## Ba2SeTe (space group R-3m)
PBEsol results
lowest zone-center optical phonon frequency (negative if imaginary): 72.01 cm-1
average electronic part of the relative permittivity: 5.944
orientation-averaged phonon thermal conductivity at room temperature: 4.771 W/m·K
basal-plane (⊥ c) lattice thermal conductivity at room temperature: 4.534 W/m·K
c-axis component of the lattice thermal conductivity tensor at room temperature: 5.245 W/m·K
isotropic average of the lattice thermal conductivity tensor at room temperature in the absence of isotopic disorder: 4.861 W/m·K

## SnSi₄Ge (space group #8)
PBEsol results
density of states within about 0.4 eV of the Fermi energy: 0.144 states/eV per atom
Γ-point frequency of the computational cell's topmost phonon branch: 461.0 cm-1

## Zr2Ru3In (space group P4/mmm)
PBEsol results
remark: without LO-TO splitting
highest-frequency Γ mode without LO–TO splitting: 264 cm-1

## KGaSnS4 (space group I-4)
vdW-DF2 results
formation energy from the elements: -0.86 eV atom⁻¹